DFT results

HSE03 gives the (110) TiZr4N5 surface (#87) (10.0-Å-thick slab) a calculated Eg of 0.0 eV.

DFT-HSE06 gives Ga5MgPt4 (#8) a calculated Eg of 0.0 eV.

DFT-HSE06 predicts that Ba4PBiO (#107) has a calculated Eg of 1.2 eV.

Measurements on bulk WP (B31, Pnma) find a band gap of 0 eV (a metal, no gap). r²SCAN+SOC gives the (010) MnP-type tungsten phosphide surface (4.8-Å-thick slab) a calculated Eg of 0.0 eV.

DFT-HSE06 predicts that the (100) In2Cu3Pd4 surface (#12) (8.0-Å-thick slab) has a calculated Eg of 0.0 eV.

DFT-HSE06 gives the (010) Mo2N3 surface (#8) (17.1-Å-thick slab) a calculated Eg of 0.0 eV.

HISS+SOC predicts that the (001) Cs3H2F surface (#71) (6.5-Å-thick slab) has a calculated Eg of 3.0 eV.

HSEsol gives a (001) surface slab of Mo2Nb2Zr (thickness ≈ 9 Å, indices referred to the ordered cell) a calculated Eg of 0.0 eV.

r²SCAN+D3(BJ) gives an ultrathin sheet of MoWSSe3 (#26) (1 ML) a calculated Eg of 1.7 eV.

OFR2 predicts that the (110) surface of IrRhZnAl (F-43m) (8.4 Å film) has a calculated Eg of 0.0 eV.

DFT-HSE06 gives the (110) surface of MgInBi (F-43m) (7.4 Å film) a calculated Eg of 0.0 eV.

HISS gives Ga2AlNP2 (I-4m2) a calculated Eg of 1.9 eV.

DFT-HSE06 predicts that WRb2ClBr5 (#107) (remark: doubtful) has a calculated Eg of 0.3 eV.

DFT-r2SCAN gives the (100) GaIr2CaSi surface (#129) (6.2-Å-thick slab) a calculated Eg of 0.0 eV.

HISS gives the (11-20) Al4AgYGe2 surface (#166) (4.2-Å-thick slab) a calculated Eg of 0.0 eV.

DFT-HSE06 predicts that Sn4Pt2Ir (#166) has a calculated Eg of 0.0 eV.